crystal & symmetry & system & functional & remark & result & measured \\
\hline
PtSe2 & - & two-dimensional (2D) nanosheet & DFT (PBEsol) & - & E_vac − E_VBM 5.7 eV & - \\
La3ScGe3 & No. 187 & 4.5 GPa & DFT-LDA & doubtful & density of states within about 0.2 eV of the Fermi energy 0.549 states/eV per atom & - \\
Li2TiWO6 & P4/m & - & DFT (PBEsol) & - & ΔH_f -2.5 eV atom⁻¹ & - \\
AgIn2Sn2 & No. 139 & - & PET-OMAD-S (machine-learned potential) & - & ΔH_f 0.0 eV atom⁻¹ & - \\
InScN2 & P3m1 & P3m1 order with 25% unlike pairs & DFT-LDA & - & unit cell dimension a 3.560 Å; c-axis length 10.29 Å; mass per unit volume 5.523 g cm⁻³; average nearest-neighbour interatomic distance 2.089 Å & - \\
AgIn & No. 12 & under biaxial strain of +3% in the (001) plane & r2SCAN+SOC & - & V/N 22 Å^3/atom & - \\
hexagonal-diamond Ge & No. 194 & - & rSCAN & doubtful: the gap is so narrow that the bands may be crossed or inverted & calculated minimum vertical band gap 0.091 eV & - \\
LuGa2AlO6 & Cm & -1.5% biaxial strain in the (001) plane & PBE+D3(BJ) & - & elastic strain energy 4.610 meV atom⁻¹; half-trace of the in-plane stress tensor (compression negative) -4.255 GPa & - \\
AgCuHgI4 & No. 16 & under biaxial strain of +0.8% in the (100) plane & GFN1-xTB (tight binding) & - & V/N 37 Å^3/atom & - \\
zinc blende Si0.5Ge0.5 & No. 216 & under biaxial strain of +1.2% in the (110) plane & GFN1-xTB (tight binding) & - & V/N 24 Å^3/atom & - \\
ordered K0.4Na0.6Cl & No. 139 & - & DFT (PBEsol) & - & ΔH_f -1.9 eV atom⁻¹ & - \\
Ti2NbN3 & No. 12 & ordered C2/m structure with 44% unlike-atom pairs & SevenNet-0 (machine-learned potential) & - & ΔH_f -1.5 eV atom⁻¹ & - \\
B2 MnPd & No. 221 & - & DFT (r2SCAN) & - & density of states within about 0.4 eV of the Fermi energy 0.483 states/eV per atom; largest single-site spin moment (m_max) 4.180 μ_B & MnPd (P4/mmm): ordered moment = 4.4 μB (for Mn, neutron diffraction) \\
Co3Au & No. 221 & - & DFT (r2SCAN) & - & bulk elastic modulus 182 GPa & - \\
Ta2TiVC4 & Pmmm & - & rVV10 & doubtful: it includes the strain energy of another functional's geometry & ΔH_f -0.6 eV atom⁻¹ & - \\
Ge2Si & No. 31 & -1.5% uniaxial deformation along [001] & DFT-LDA & - & σ_uniaxial (tensile > 0) -1.573 GPa & - \\